Computed values

Compound & Space group & Case & Theory & Mean lattice thermal conductivity in HSE06 at 300 K [W/(m K)] & Lattice thermal conductivity in its worst direction at 300 K by the Boltzmann equation in HSE06 [W/(m K)] & Ratio of the best direction's lattice thermal conductivity to the worst's at 300 K by the Boltzmann equation in HSE06 & Mean width of the phonons, as a share of their frequency, at 300 K by the Boltzmann equation in HSE06 [%] & Share of the lattice thermal conductivity that is tunnelling between modes at 300 K by the Boltzmann equation in HSE06 [%] \\
\hline
ZnSbAsO6 & P42nm & temperature: 300 & Boltzmann equation in the hybrid HSE06 & 17.0 & 16.90 & 1.01 & 1.14 & 2.51 \\
cubic Mg₆O₈Si & Fm3̄m, no. 225 & temperature: 300 & Boltzmann equation in the hybrid HSE06 & 16.1 & 16.09 & 1.00 & 1.14 & 4.77 \\
monoclinic Be₅HgI₁₂ & C2, no. 5 & temperature: 300 & Boltzmann equation in the hybrid HSE06 & 0.27 & 0.21 & 1.81 & 4.70 & 34.00 \\
orthorhombic Ga₂GeN₄Zn & Pmn2₁, no. 31 & temperature: 300 & Boltzmann equation in the hybrid HSE06 & 92.7 & 90.14 & 1.06 & 0.45 & 0.26 \\